Simulation summary

OFR2 predicts that a neutral Cu antisite on the Ge site (Cu_Ge) in Rh2CuGe (Fm-3m) (32 atoms/cell) has a mean density of states in a window of roughly ±0.4 eV centred on EF of 0.672 states/eV per atom.
HSE predicts that the (10-10) surface of Zr2Ni4ZnAl (P-3m1) (10.5 Å film) has a work function φ of 3.63 eV.
r²SCAN gives Fe5Rh (C2/m) a magnetic moment per atom of 2.46 Bohr magnetons per atom.
GGA-PBEsol predicts that B substituting for Ge (site 1 of 2) in ZrTiGe2O8 (Cmm2) (1 in 4) (remark: doubtful) has a net μ_spin per cell of 0.342 μ_B and a largest single-site spin moment (m_max) of 0.079 μ_B.